We ran DFT (PBEsol) on Mg2Ni3In [R-3m] and found that its lowest optical phonon at the zone centre (negative if imaginary) is 83.01 cm⁻¹, its resistivity from phonons at 300 K (in the basal plane) is 27.85 μΩ cm, its resistivity from phonons at 300 K (along c) is 12.23 μΩ cm, its electron-phonon coupling constant λ is 0.220 and its electrons' mean free path at 300 K is 8.486 nm.